formula & space group & system & functional & remark & result \\
\hline
KNaGeF6 & F-43m & O substituting for F, 16.7% O & PBE & doubtful & computed electronic gap between occupied and empty levels 0.678 eV \\
fluorite-type strontium dichloride & - & (110)-oriented surface, t_film = 17.1 Å & SCAN & doubtful: it includes the strain energy of another functional's geometry & surface formation energy 0.34 J m-2 \\
rhombohedral ZrRuN₂ & No. 166 & (112̄0)-oriented surface, t_film = 10.0 Å & PBE+rVV10L & - & work function Φ 4.13 eV \\
monoclinic zinc tungsten oxide & - & (001)-oriented surface, t_film = 7.5 Å & HSE06@PBE & - & computed energy gap 4.55 eV \\
tetragonal Pd₅CdSe & No. 123 & point defect Pt_{Pd} (11-fold site), 20% Pt doping & r2SCAN & - & unit-cell edge length a 4.028 Å; cell length c 7.122 Å; ⟨d⟩ from the doped site to its 11 NNs 2.812 Å; relative variation of the volume per atom 0.214 % \\
Fe2P-type dipalladium silicide & - & (101̄0)-oriented surface, t_film = 5.6 Å & PBEsol & doubtful: it includes the strain energy of another functional's geometry & surface formation energy 1.86 J m-2 \\
MoSiAs & P4/nmm & Al substituting for Si, 1 in 8 & MS2 & - & mean density of states in a window of roughly ±0.4 eV centred on EF 0.504 states/eV per atom \\
trigonal Al₆Ga₂Te₂Se₃S₃ & No. 156 & - & PBE+D3(BJ) & - & me* 0.57 m_0 \\